Co3 Fe5 (No. 5); r²SCAN; states at the Fermi level: 0.34 per eV per atom
Ba2 Fe1 O6 Sn1 (No. 225); r2SCAN+U; states at the Fermi level: 0.20 per eV per atom
Ca2 Ir3 O8 (No. 166); r²SCAN; states at the Fermi level: 0.23 per eV per atom
Rh4 Y3 (No. 148); r²SCAN; states at the Fermi level: 0.54 per eV per atom
Cd1 Pd6 V1 (No. 123); r²SCAN; states at the Fermi level: 0.62 per eV per atom
Ag4 Au1 Zn8 (No. 25); r²SCAN; states at the Fermi level: 0.21 per eV per atom
K2 Mg1 Np1 O6 (No. 225); r²SCAN; states at the Fermi level: 0.95 per eV per atom
Y6ON5 (C2/m); r²SCAN; states at the Fermi level: 0.13 per eV per atom
Ga1 Pt3 Sr3 (No. 12); r²SCAN; states at the Fermi level: 0.37 per eV per atom
Ag1 Au4 Pd1 (No. 12); r²SCAN; states at the Fermi level: 0.26 per eV per atom
Fe1 Mo5 (No. 65); r²SCAN; states at the Fermi level: 0.64 per eV per atom
Hf1 Mg2 Pd2 (No. 65); r²SCAN; states at the Fermi level: 0.47 per eV per atom